First-principles data

4H-silicon carbide, interstitial W atom (Wᵢ), 4H phase, neutral defect, orientational average
functional: r²SCAN + T-matrix and Boltzmann transport
remark: this method missed its lab check
defect density required to reduce the lattice thermal conductivity by 10% at 300 K: 8e+17 per cm³
defect density required to reduce the lattice thermal conductivity by 50% at 300 K: 1.7e+19 per cm³